- pre-reaction complex of the gas-phase ligand exchange SiH₂I₂ + Al(CH₃)₂Cl → SiHClI₂ + AlH(CH₃)₂, spin multiplicity 1: PW6B95-D3(BJ)//ωB97X-D3(BJ) (remark: not checked against measurements) enthalpy at 298 K relative to the separated reactants -35.5 kJ/mol
- tetragonal Al₃Hf in I4/mmm, tetragonal D0_22-ordered, space group I4/mmm (No. 139): RPBE on rescaled r²SCAN geometries (remark: not checked against measurements) bulk ballistic conductance per area at 300 K (along [100]) 0.510 ×10¹⁵ S/m²
- amorphous Ga-Zn oxide (Ga:Zn = 2:1), O atom (neighbours Ga at 1.77 Å (which has 4 O), Ga at 1.85 Å (3 O), Zn at 2.20 Å (5 O); 3.14 Å from the defect) at an O vacancy (charge 0; the missing O was bonded to 2 Ga and 2 Zn; nearest metals Ga at 1.6 Å, Ga at 1.8 Å, Zn at 2.5 Å, Zn at 2.6 Å and Zn at 2.8 Å): LAK with a full core hole on r²SCAN geometries (remark: such values missed their lab check; a learned potential made the glass) shift of the onset of the O K-edge absorption (relative to the same atom without the defect) -0.79 eV, shift of the centroid of the O K-edge absorption (relative to the same atom without the defect) 0.17 eV
- amorphous oxide with a metal composition of In:Ga:Zn = 1:3:6, O atom (neighbours Ga at 1.83 Å (which has 4 O), Zn at 1.92 Å (4 O), Zn at 1.93 Å (4 O)), defect-free quenched configuration #8, spectral broadening 1 eV, measured ZnO peak used as the energy calibration standard: r²SCAN with half a core hole (remark: such values missed their lab check; a learned potential made the glass) onset of the O K-edge absorption (where the cross-section reaches 0.25 Mb) 532.16 eV, centroid of the O K-edge absorption (over 528 to 548 eV) 538.90 eV, peak energy of the O K-edge absorption (1st of 3 peaks) 535.6 eV, peak energy of the O K-edge absorption (2nd of 3 peaks) 537.0 eV, peak energy of the O K-edge absorption (3rd of 3 peaks) 543.1 eV
- clean (1̄11) face of ZrO₂ in the monoclinic phase, Cl atom (bonded to Ti, and to Zr of the surface; one of 3 alike) of intact adsorbed TiCl4, coverage 0.75 × 10¹⁴ cm⁻²: r²SCAN+rVV10 bond length Cl-Ti 2.38 Å, bond length Cl-Zr (to the surface) 2.77 Å, height above the adsorbate-free surface's top heavy atom 1.8 Å
- hexagonal Ru in P6₃/mmc, Ir randomly substituted for Ru, concentration of 6.2 per 100 host sites: PBEsol density of states at the Fermi level 0.91 states/(eV atom)
- GaF3(01-12) at its fivefold site, ligand transfer F* + BCl3 → Cl* + BFCl2, which hands Cl to a top Ga atom (originally bonded to 5 F; already with 2 Cl in place of as many F), 2.01 nm² cell: rev-vdW-DF2//r²SCAN+rVV10 (remark: not checked against measurements; other bonds change too) reaction energy (from the separated reactants to the separated products) -0.13 eV, reaction energy (from the separated reactants to the adsorbed products, before desorption) -0.75 eV, desorption energy of the gaseous product 0.62 eV
- amorphous CaMgSi2O6, reaction Si-O + HF → Si-F + H-O of one molecule with one Si-O bond, at one 1.6 Å bond picked for a low transition state, with the attacked Si bonded to 4 O, and the leaving O to 1 Si and 2 Ca at angles of 94° and 134° to the bond: PBE0-D3(BJ) on r²SCAN+rVV10 geometries (remark: the same calculation in r2SCAN+rVV10 missed its lab check on reaction energies; a learned potential made the glass; other bonds change too; the search is unsure in glasses with a metal; the attacked bond doesn't fully break) reaction energy (from the free gas and the empty glass, negative if favourable) -0.39 eV
- beta-Ga2O3 in C2/m, N on O's site next to a vacancy of Ga, on the Ga site with 4 O neighbours at a mean 1.84 Å and the O site with 3 Ga neighbours at a mean 1.87 Å, net spin 0 μB at charge +2 and 1 μB at charge +1: HISS + one-dimensional multiphonon theory with HSE06 coupling (remark: one charge is never the lowest (negative U); the same atoms are lower as another defect; it has rearranged away from the named sites; from an extrapolated curve; such values missed their lab check badly, and real capture can be far faster) direct multiphonon capture cross-section at 300 K (electron capture at charge +2) 9e-15 cm²
- clean (1̄11) face of HfO₂ in the monoclinic phase, I atom (bonded to Hf) of intact adsorbed HfI4, coverage 0.76 × 10¹⁴ cm⁻²: r²SCAN on r²SCAN+rVV10 geometries Bader charge of I (ground state) -0.55 e, Bader charge of I (with the core hole, counting its charge) 0.12 e, adsorbate's gain of Bader electrons with the core hole (which overstates the charge transfer) 0.24
- cubic MgO in Fm3̄m, nitrogen–nitrogen complex (N_O–N_O), charge +3, spin 1/2, about C2v symmetry, nucleus: O with 6 Mg at 2.08 to 2.20 Å, 3.03 Å from the atom with the most spin, mean of 4 alike: HSE06 isotropic ¹⁷O hyperfine coupling a -3.65 MHz, axial ¹⁷O hyperfine coupling b (A∥ = a + 2b) -1.57 MHz, quadrupole coupling eQVzz/h of ¹⁷O 0.67 MHz, field-gradient asymmetry η 0.73, net spin on the atom (in its Voronoi cell) 0.007 electrons, net p spin on the atom (in its PAW sphere) 0.006 electrons
- beta-N₄Si₃, niobium dopant on a silicon site, charge -1, spin 1, about Cs symmetry, nucleus: Nb with 5 N at 1.96 to 2.60 Å, part of the defect and with the most spin: PBEsol on HSE06 geometries (remark: not checked against measurements) quadrupole coupling eQVzz/h of ⁹³Nb 41.5 MHz
- uncovered (110) face of tungsten, band of the C-C stretch of CH bonded to two C and W (mixed with the bend of CH bonded to two C and two W; bend of CH bonded to two C and W; the highest in wavenumber of 3 such; one mode per cell) at the reacting site after the step aniline → NHPh* + H* (aniline dissociates at a bond to H), slab model with a cell area of 1.1 nm²: PBEsol (remark: the product may have lower forms) mean length of the stretching bonds 1.447 Å
- P-doped amorphous SiO2 (PSG) with eight Si atoms for every P atom (simulation cell Si₃₂P₄O₇₄), reaction P=O + H2 → P(H)-OH of one molecule with one P=O bond, at a 1.45 Å bond chosen as representative, where the P under attack has four O neighbors at 1.45, 1.57, 1.57 and 1.58 Å and the O of the double bond is bonded to 1 P: transition-state theory on r²SCAN+rVV10 (remark: not checked against measurements; the glass is a bond-switching model; no tunnelling or back reaction) log10 of the prefactor in s⁻¹ (including the zero-point term, 25 °C) 9.1, log10 of the rate constant in s⁻¹ (once the molecule is beside the bond, 400 °C) -8.5, log10 of the rate per bond in s⁻¹ (in equilibrium with the gas at 1 bar, 400 °C) -10.7, log10 of the prefactor in s⁻¹ (including the zero-point term, 400 °C) 9.1, log10 of the rate constant in s⁻¹ (once the molecule is beside the bond, 900 °C) -1.1, log10 of the rate per bond in s⁻¹ (in equilibrium with the gas at 1 bar, 900 °C) -3.4
- solid C4N4S4Si (SMILES S=C=N[Si](N=C=S)(N=C=S)N=C=S), I41/a molecular crystal with 8 formula units in the primitive unit cell: rev-vdW-DF2 (remark: this method missed its lab check on differences between like compounds; probably too high, as the crystal has no thermal expansion or disorder; a very soft mode may overstate the entropy and pressure) sublimation entropy at 298 K and 1 bar 262 J/(mol K)
- a free-standing (101) film of 8 cation layers cut from polar orthorhombic (Pca21) Hf0.5Zr0.5O2, polar axis c, Hf and Zr in alternate planes, 1×2 cell, with 3 × (OH⁻ added on the positive face and H⁺ added on the negative face) per 74 Å² cell: r²SCAN+rVV10 (remark: not checked against measurements) change from the bulk in the spacing between cation layers 1 and 2 (counted from the polarization's positive face) -5.2 %, change from the bulk in the spacing between cation layers 2 and 3 (counted from the polarization's positive face) -2.5 %, change from the bulk in the spacing between cation layers 3 and 4 (counted from the polarization's positive face) -1.3 %, change from the bulk in the spacing between cation layers 4 and 5 (counted from the polarization's positive face) 0.8 %